Simulation summary

| compound | space group | method | shortest P nearest-neighbour distance [angstrom] | longest P–X distance (X = first-shell neighbor) [angstrom] |
|---|---|---|---|---|
| Ga₄Al₄P₃As₅ | Pm, monoclinic | PBEsol | 2.364 | 2.389 |
| Nb₄AsP₃ | C2, monoclinic | PBE | 2.532 | 2.578 |
| K₈LiAlP₄ (potassium lithium aluminum phosphide) | C2/m, monoclinic | PBE | 2.200 | 2.345 |
| In₃PAsSb | Cm, monoclinic | PBE | 2.591 | 2.641 |